Simulation summary

r2SCAN+rVV10 run on LiCdAlF6 in No. 188 finished: shear modulus = 38 GPa, Young's modulus = 99 GPa
r2SCAN+rVV10 run on Rh3GaAs2 in No. 11 finished: net moment = 0.00 μB/atom